First-principles data

| Compound | Space group | Case | Method | Remark | Result |
|---|---|---|---|---|---|
| Sc2MnGe2 | P4/mbm, no. 127 | substitutional Cu on the Mn site, 1 out of 6 | HSE06 hybrid DFT | not the ground state | mean density of states in a window of roughly ±0.4 eV centred on E_F 0.348 states/eV per atom; spin polarization near E_F -6.53 %; total spin magnetic moment of the cell 21.76 μ_B; largest on-site spin moment 4.352 μ_B |
| rutile VO2 | P42/mnm | Sn substituting for V, 1 in 8 | HSE06 hybrid DFT | doubtful: it includes the strain energy of another functional's geometry | substitution energy 2.40 eV |